Rb4HgP2 (space group R-3m, no. 166) by r2SCAN → min. optical phonon freq. at Γ (imag. as negative) 38.57 cm-1
MgCdZnS3 (space group Cm, no. 8) by PBEsol → min. optical phonon freq. at Γ (imag. as negative) 64.28 cm-1, average ε∞ 5.404, lattice thermal conductivity at 300 K, averaged over x, y and z 9.501 W/m·K, mean κ_lat of the monoisotopic crystal at T = 300 K 9.767 W/m·K, n_avg (long-wavelength limit, mean over directions) 2.325
Nb3NiMo4 (space group P4/mmm, no. 123) by PET-OMat-S (machine-learned potential) → average volume per atom 16.1 Å³ per atom
In2Ga3Sb5 (space group I-4m2, no. 119) by SevenNet-l3i5 (machine-learned potential) → min. optical phonon freq. at Γ (imag. as negative) 30.34 cm-1
KNa2TlBrCl3 (space group Pm), +1.5% biaxial strain in the (001) plane by SevenNet-0 (machine-learned potential) → min. optical phonon freq. at Γ (imag. as negative) 41.92 cm-1
SnPd2Cu (space group Fm-3m, no. 225) by r2SCAN → electronic DOS in a window of about ±0.2 eV centered on the Fermi energy 0.362 states/eV per atom, Fermi velocity averaged over the Fermi surface 9.759 10⁵ m/s
BeCdSn2SbAs3 (space group Cm, no. 8), biaxial ε∥ = -3.6%, (001) plane by r2SCAN+D3(BJ) → average volume per atom 25.1 Å³ per atom
Sr3NF3 (space group Pm-3m, no. 221) by r2SCAN → min. optical phonon freq. at Γ (imag. as negative) 90.03 cm-1, lattice thermal conductivity at 300 K, averaged over x, y and z 5.566 W/m·K, mean κ_lat of the monoisotopic crystal at T = 300 K 5.577 W/m·K
strontium metaborate (space group Cccm, no. 66) by r2SCAN → D_calc 3.828 g cm⁻³, average nearest-neighbour interatomic distance 1.634 angstrom, a 4.043 angstrom, cell length b 8.596 angstrom, c 8.648 angstrom, average nearest-neighbor distance at the 8-coordinate Sr site 2.606 angstrom
InAl3P2As2 (space group R3m, no. 160), biaxial ε∥ = +1%, (0001) plane by r2SCAN0 → average volume per atom 23.0 Å³ per atom
BaCoS2O8 (space group C2/m) by MGGAC → total magnetic moment per atom 0.25 Bohr magnetons per atom
KNaCdTe2 (space group I-4m2, no. 119) by vdW-DF3-opt1 → reciprocal of the direction-averaged inverse hole effective mass 0.270 m₀, polycrystalline shear modulus in the Voigt-Reuss-Hill approximation 5.11 GPa, aggregate Young's modulus Y (VRH) 14.16 GPa, elastic stiffness coefficient c11 40.55 GPa, elastic stiffness coefficient c12 11.06 GPa